Task: estimate the PBEsol on r2SCAN+rVV10 geometries result for anatase TiO$_2$ co-doped with 1 Y and 1 V on Ti sites per 16 formula units (minimum-energy configuration among those examined, symmetry P1, at zero applied stress, ideal anatase axes ordered a ≤ b) (remark: not checked against measurements).
Answer: site-averaged aa component of the Ti Born effective charge tensor 6.24 e, average Born effective charge of Ti along the b axis 6.32 e, average Born effective charge of Ti along the c axis 5.57 e, site-averaged aa component of the V Born effective charge tensor 5.75 e, average Born effective charge of V along the b axis 6.79 e and average Born effective charge of V along the c axis 6.14 e

Task: estimate the RPBE//r2SCAN+rVV10 result for the reaction Ge-O-H* + Ti(OMe)4 → Ge-O-Ti(OMe)3* + MeOH (next cycle's ligand exchange; following O-H* + GeCl4 → O-GeCl3* + HCl and then O-GeCl3* + H2O → O-GeCl2(OH)* + HCl and then O-GeCl2(OH)* + H2O → O-GeCl(OH)2* + HCl and then O-GeCl(OH)2* + H2O → O-Ge(OH)3* + HCl; the grafted Ge is bonded to one O of the surface) on α-cristobalite SiO$_2$(101) surface with 4.9 single silanol groups/nm² (computational cell spanning 1.63 nm^2) (remark: not checked against measurements).
Answer: ΔE$_{ads}$ of the pre-reaction complex (negative when bound) 0.38 eV, energy of the separated products relative to the separated reactants 0.12 eV, E$_{rxn}$ at the preferred site among those considered (non-interacting reactants to non-interacting products) 0.08 eV, energy of reaction with all products still adsorbed, relative to the isolated reactants 0.21 eV and gaseous product desorption energy -0.09 eV

Task: estimate the r2SCAN on HSE06 geometries result for a nearest-neighbor Sc$_\text{Hf}$–Y$_\text{Zr}$ pair in ZrHfO$_4$ (space group Pc, No. 7) (polar orthorhombic phase, Hf and Zr in alternate (001) planes, charge -1, spin 1/2, about C1 symmetry, nucleus: O with 1 Hf at 2.04 Å, 1 Sc at 2.16 Å and 1 Zr at 2.16 Å, 2.73 Å from the atom with the most spin) (remark: this charge is never the stable one; in a test radical the isotropic part was over 25% off the all-electron value).
Answer: a$_{iso}$(¹⁷O) -11.3 MHz and axial component of the ¹⁷O hyperfine tensor, (A∥ − A$_{iso}$)/2 -10.6 MHz

Task: estimate the HSE06 result for a nearest-neighbor C$_\text{O}$–Sr$_\text{Hf}$ pair in o-HfO$_2$ (space group Pca2$_1$, No. 29) (lowest-energy configuration for each charge state) (remark: the supercell may bias an open shell's anisotropy; a charge isn't stable at this strain; not checked against measurements).
Answer: ε(+1/0) − E$_{VBM}$ at ΔV/V = +1.5% (hydrostatic) 3.404 eV, thermodynamic transition level ε(+1/0) relative to the valence band maximum under +2% biaxial strain in the (001) plane 3.492 eV and (+1/0) charge transition level above the VBM at +1% strain under uniaxial stress along [100] 3.445 eV

Task: estimate the r2SCAN+rVV10 result for the band of the twist of SiH2 bonded to Cl and Si (one mode per cell) at the reacting site after the step SiH2Cl2(g) → SiH2Cl* + Cl* (at two bonded surface atoms (bare Si and bare Si)) on otherwise hydrogen-covered silicon (110) face (slab model with a cell area of 1.3 nm²) (remark: not checked against measurements; the product may have lower forms).
Answer: IR band intensity per simulation cell (electric field along the surface normal) 1.6 km/mol

Q: What does r2SCAN give for an In atom (bonded to 5 O at 2.10 to 2.20 Å) in amorphous In-Ga oxide (In:Ga = 1:5) (defect-free, quenched sample 4) (remark: such values missed their lab check, which had only other elements; a learned potential made the glass; the sign means little, as η is near 1)?
A: The C_Q(¹¹⁵In) is 150 MHz and the EFG asymmetry parameter η is 0.92.

Task: estimate the LAK on r2SCAN geometries result for an O atom (bonded to 2 In and 1 Ga; 3.93 Å from the defect) at an O vacancy holding two H (charge +2; as one H on metal and a hydroxyl; the missing O was bonded to 3 Ga; nearest metals Ga at 1.9 Å, Ga at 2.0 Å, Ga at 2.4 Å, In at 3.3 Å and Ga at 3.3 Å) in amorphous In-Ga mixed oxide with a molar In-to-Ga ratio of 1:1 (remark: such values missed their lab check; a learned potential made the glass).
Answer: ¹⁷O quadrupolar coupling constant C_Q 5.45 MHz

Task: estimate the PBEsol on rescaled r2SCAN geometries result for cleavage on the (100) plane of BeTe (space group F-43m) (with a stepped cut in a cell of 5.66 × 5.66 Å) (remark: not checked against measurements; the clean faces are a reconstruction, which may need heat to form; may depend on the slab's thickness).
Answer: relaxed cleavage energy (sum over both faces, most stable structure found in r2SCAN) 1.667 J m-2

Q: What does r2SCAN give for F diffusion along the Σ7 (321)[-111] symmetric tilt grain boundary in bcc W (remark: this method missed its lab check)?
A: The substitutional F energy relative to the most stable F site there is 1.01 eV and the ΔE(F_i) relative to the most stable F state there is 0.00 eV.

Q: What does r2SCAN give for an Hf atom dissolved interstitially in amorphous NbN (inserted into the largest voids, then relaxed, average over sites) (remark: this method missed its lab check; a learned potential made the glass; other atoms move most in some hops; some hops don't start from their lowest state; single hops understate the barrier to diffusion)?
A: The smallest single-jump activation barrier is 2.23 eV and the saddle-point energy of the lowest-barrier hop relative to bulk Hf is 0.60 eV.

Task: estimate the RPBE at r2SCAN's lattice result for Li on Ga's site next to Mn on Ga's site in wurtzite GaN (space group P63mc) (charge -1, Cs symmetry).
Answer: interatomic distance d_Li–N from the defect Li, averaged over 3 adjacent N atoms 1.979 Å

Q: What does HSE06 give for O_i near the o-Hf$_{0.5}$Zr$_{0.5}$O$_2$(100)/a-SiO$_2$ interface (0.2 Å into the orthorhombic Hf0.5Zr0.5O2 from interface 1, bonded to 1 Hf + 2 Zr at charge +1, bonded to 1 Hf + 2 Zr at charge -2, Fermi level at the VBM of orthorhombic Hf0.5Zr0.5O2, against O2 molecules) (remark: one site in one model; the defect moves or rebonds away from this site; not checked against measurements)?
A: The E$_{form}$(q = +1) is -0.76 eV, the E$_{form}$(q = 0) is 1.04 eV, the E$_{form}$(q = -1) is 3.80 eV and the E$_{form}$(q = -2) is 5.00 eV.